Formula; Case; Theory; Remark; Result
MoF5(a) + SiH3(a) → MoF4(a) + SiH3F(a) on a Mo(110) surface; -; r2SCAN+rVV10//rev-vdW-DF2; "the same calculation in rev-vdW-DF2 missed its lab check; the path may rise further; only an estimate, as no saddle converged"; E_TS − E_IS, with the reactants adsorbed separately as the initial state 0.45 eV
wurtzite AlN co-doped with Be on 8.33% of cation sites and O on 8.33% of anion sites; zero external stress, random alloy modelled by one Al44Be4N44O4 SQS; r2SCAN; -; v_L along c at constant D 11.19 km s⁻¹